Computed values

At the rev-vdW-DF2 level, the reaction N2H4* → NH2NH* + H* on Rh(111) precovered with 3.0 PF3 per nm² (1.01 nm² cell) (remark: this method missed its lab check on clean surfaces' barriers) shows a forward barrier E$_a$,fwd, referenced to the adsorbed reactant of 0.96 eV, a reverse barrier height, E$_b$,rev, from products at infinite separation on the surface of 1.24 eV and an E$_{TS}$(covered) − E$_{TS}$(clean), both relative to the gas phase of -0.13 eV.